[r²SCAN] Zn3InAlO6 (space group R3m), at 300 K: lattice thermal conductivity along the a axis within a single 100 nm grain = 16 W/m·K, b-axis lattice thermal conductivity of a single 100 nm grain = 16 W/m·K, single-grain lattice thermal conductivity κl (c axis, 100 nm grain) = 4.8 W/m·K
[r2SCAN+U] monoclinic Co(VO)₂(PO₄)₂ (space group #14): mean Co on-site force constant = 184 N/m, mean V on-site force constant = 486 N/m, mean P on-site force constant = 973 N/m, mean O on-site force constant = 335 N/m
[r2SCAN+U] MnPt3O6 (space group Cmmm): u_rms(Mn) along a at 298 K = 0.101 angstrom, rms displacement of Mn along the b axis at 298 K = 0.075 angstrom, square root of the c-axis mean-square displacement (MSD) of Mn at 298 K = 0.073 angstrom, u_rms(Pt) along a at 298 K = 0.049 angstrom, rms displacement of Pt along the b axis at 298 K = 0.050 angstrom, square root of the c-axis mean-square displacement (MSD) of Pt at 298 K = 0.053 angstrom
[HSE06+SOC] cubic Cs₂PtH₆ (space group #225), free holes: Seebeck coefficient at room temperature and a carrier concentration of 1e+18 cm⁻³ = 710 μV/K, Seebeck coefficient at room temperature and a carrier concentration of 1e+19 cm⁻³ = 512 μV/K, Seebeck coefficient at room temperature and a carrier concentration of 1e+20 cm⁻³ = 316 μV/K, Seebeck coefficient at room temperature and a carrier concentration of 1e+21 cm⁻³ = 137 μV/K
[r²SCAN] tetragonal Mg₂SnSiP₄ (space group #82): shortest Si–P distance = 2.26 angstrom, shortest Sn–P distance = 2.52 angstrom, shortest Mg–P distance = 2.53 angstrom
[r2SCAN and HSE06] orthorhombic Rb₃CoO₂ (space group #62): frequency of the strongest IR mode = 720 cm⁻¹, integrated molar absorption coefficient of the strongest IR band = 558 km/mol, total integrated IR intensity = 1528 km/mol, ωLO,max = 762 cm⁻¹
[r²SCAN] ilmenite-type AgBiO₃: shortest Bi–O distance = 2.12 angstrom, shortest Ag–O distance = 2.33 angstrom
[r²SCAN] rhombohedral Lu₆IrO₁₂ (space group #148), at 300 K: median heat-carrier MFP = 45 nm, median phonon group velocity (heat-carrying modes) = 2.5 km s⁻¹, median relaxation time of heat-carrying phonons = 15 ps